Computed values

Q: What does r2SCAN+rVV10 give for a free-standing (001) slab of antipolar orthorhombic (Pbca) HfO2 with 6 cation layers (Miller indices referred to a 10.0 × 5.2 × 5.0 Å cell, clean surfaces, 2 Al substituting for Hf and 1 O vacancy per 52 Å² cell, dopants in the central layers) (remark: not checked against measurements; the doped film is only metastable)?
A: The average effective coordination number of Al is 4.9, the average bond length around aluminum is 1.889 angstrom, the mean Al Bader charge is 2.51 e, the closest Al···Al contact distance is 3.69 angstrom, the shortest Al–vacancy distance d(Al–V_O) is 2.30 angstrom and the average change in bond vectors far from the dopants is 0.05 angstrom.